B1 LaBi(100)/cubic LaSb(100) was studied in r2SCAN+rVV10, where its work of separation equals 1.31 J m⁻², its minimum distance across the interface d_min equals 3.27 angstrom and its junction contact potential equals -0.101 eV.
Within r2SCAN+rVV10, ZnAlAsSe in Pmn21 (partner: Ag(001)) is found to have a work of adhesion to Ag(001) (r2SCAN+rVV10) of 0.75 J m⁻², a r2SCAN+rVV10 wetting ratio with Ag(001) of 0.29 and an interface energy with Ag(001) (r2SCAN+rVV10) of 1.03 J m⁻².
Within r2SCAN+rVV10, C2/c YNbO4(010) on R-3m Sb2Te3(0001) is found to have a work of separation of 0.316 J m⁻², a minimum distance across the interface d_min of 3.19 angstrom and an interface dipole of 0.202 eV.
orthorhombic Ni2Si(100)/tetragonal SrWO4(112) was studied in r2SCAN+rVV10 (remark: this method failed a lab check: work of separation), where its work of separation equals 1.10 J m⁻².
Im-3m Mo(100) on P42/mnm TiO2(100) was studied in r2SCAN+rVV10 with HSE06 band edges (remark: this method failed a lab check: a barrier's change between two metals on one substrate), where its barrier height Φ_Bn equals 0.455 eV and its barrier height Φ_Bp equals 2.92 eV.
Within r2SCAN+rVV10, C2/m Al2O3(100) on Fm-3m Ba2MgWO6(100) is found to have a work of separation of 1.89 J m⁻², a minimum distance across the interface d_min of 1.97 angstrom and an interface dipole of 1.00 eV.
Within r2SCAN+rVV10, cubic TaN(100)/cubic KCl(100) (remark: this method failed a lab check: work of separation) is found to have a work of separation of 0.464 J m⁻².
Within r2SCAN+rVV10, a bilayer with ZrSe2 on top of PtSSe is found to have a binding energy between the layers of 14.6 meV/Å^2, an interlayer separation of 3.43 angstrom and an interface dipole of 0.0846 eV.
Within r2SCAN+rVV10, tetragonal Pd4Se(001)/rhombohedral Ti5Al2C3(0001) is found to have a work of separation of 4.96 J m⁻², a minimum distance across the interface d_min of 2.56 angstrom and a junction contact potential of -0.0702 eV.
cubic C(111)/chalcopyrite CuBS2(103) was studied in r2SCAN+rVV10, where its minimum distance across the interface d_min equals 1.65 angstrom.
Within r2SCAN+rVV10, cubic TbHg(100)/cubic Mo3Si(100) is found to have a work of separation of 3.30 J m⁻², a minimum distance across the interface d_min of 2.77 angstrom and a junction contact potential of -0.756 eV.
Within r2SCAN+rVV10, cubic HfN(100)/rhombohedral AgInO2(01-12) (remark: this method failed a lab check: work of separation) is found to have a work of separation of 3.20 J m⁻².